DFT results

HfZr2TiO8 (space group Pmm2) was studied in r²SCAN+D3(BJ)-ATM, where its mean high-frequency relative permittivity equals 5.614. A (001) film of SnO2 (approximately 8 Å thick, with Ge on the outermost Sn sites) was studied in DFT-HSE06, where its electron affinity (EA) equals 6.69 eV.